DFT results

Within r2SCAN, orthorhombic Cu2 Ga2 Sc1 (Immm) is found to have a plasma energy of 5.30 eV, a Fermi-surface rms average of v$_F$ of 7.10 ×10⁵ m/s, a resistivity–mean free path product (ρλ) of 13.1 ×10⁻¹⁶ Ω m², a lowest Drude plasma frequency of 4.60 eV, a maximum Drude plasma frequency of 6.46 eV and a ρλ product along the best axis of 9.13 ×10⁻¹⁶ Ω m². triclinic C$_{12}$H$_{12}$Cu$_2$N$_2$O$_{10}$ (P$\bar{1}$) was studied in r2SCAN+rVV10, where its hole mass m$_h$ at 15° off the b-axis equals 0.60 m₀ and its hole effective mass m$_h$* at 17° from the (100) normal equals 1.9 m₀. Within HSE06, Cd(XeF2)(BF4)2 (P21/c) is found to have a calculated energy band gap of 4.91 eV. SrGa2Al6 (P4/mmm) was studied in r2SCAN, where its ΔH$_f$ equals -0.17 eV/atom. Within r2SCAN, β′-TaRu is found to have a ⟨q$_{Bader}$⟩(Ta) of 1.20 e and a ⟨q$_{Bader}$⟩(Ru) of -1.20 e. Within r2SCAN, Zr4ZnC3 (P63/mmc) is found to have an unscreened free-carrier plasma energy ħω_p of 3.02 eV, a minimum unscreened ħω_p over polarizations of 1.85 eV, a lowest plasmon energy ħω_pl of 16.34 eV, an opaque-surface solar absorptance α$_{sol}$ of 49 %, a visible light transmission (VLT) through a 10 nm film of 36 % and a bandwidth of hyperbolic dispersion of 0.00 eV. Within r2SCAN, orthorhombic Hf1 Pt2 Ti1 (Amm2) is found to have a stiffness matrix element C$_{44}$ of 25.1 GPa, a stiffness matrix element C$_{55}$ of 88.1 GPa and a stiffness matrix element C$_{66}$ of 106 GPa. rhombohedral Ca2 O6 Tb1 U1 (R3) was studied in r2SCAN+U (remark: 4f levels left out), where its calculated energy band gap equals 2.76 eV. MgIn2Ga6 (P6/mmm) was studied in r2SCAN, where its optical dielectric constant (real part, 633 nm) equals -42 and its absorptive part ε$_2$ of the complex permittivity for 633 nm light equals 15. hexagonal As1 Li6 P1 (P$\bar{6}$m2) was studied in r2SCAN + SOC, where its valence-band spin splitting equals 0.00 meV and its conduction-electron spin splitting equals 1 meV. tetragonal C1 Fe1 Y2 Zn1 (P4/mmm) was studied in r2SCAN, where its number of 2p electrons per carbon atom in filled states equals 3.5 and its normalized first moment of the occupied C 2p projected density of states about E$_F$ equals -3.07 eV. Within r2SCAN, monoclinic Fe1 Ge2 Ho1 (P2$_1$/m) (remark: metallic, and in good metals electrons carry most of the heat) is found to have a B/G of 2.30, a longitudinal speed of sound of 4.23 km/s, a transverse wave speed c$_T$ of 2.22 km/s, a v$_m$ of 2.48 km/s, a Debye temperature of 282 K and a minimum lattice thermal conductivity of 0.70 W/m·K. trigonal Mn2 Na1 O8 Rb3 (P$\bar{3}$m1) was studied in r2SCAN+U, where its calculated E$_g$ (direct) equals 0.28 eV. Within r2SCAN, orthorhombic Hf4 Ni3 Pd1 (Pmm2) is found to have a plasma energy of 3.51 eV, a Fermi-surface rms average of v$_F$ of 3.68 ×10⁵ m/s, a resistivity–mean free path product (ρλ) of 15.7 ×10⁻¹⁶ Ω m², a lowest Drude plasma frequency of 3.30 eV, a maximum Drude plasma frequency of 3.88 eV and a ρλ product along the best axis of 12.9 ×10⁻¹⁶ Ω m². Within r2SCAN+rVV10, triclinic C$_{13}$H$_{15}$CuN$_3$O$_6$S (P$\bar{1}$) is found to have a calculated energy band gap of 1.90 eV. monoclinic C$_{13}$H$_{24}$OS$_2$ (P2$_1$) was studied in r2SCAN+rVV10, where its number of 3p electrons per sulfur atom in filled states equals 3.4 and its S 3p-band center vs. VBM (occupied states) equals -3.16 eV.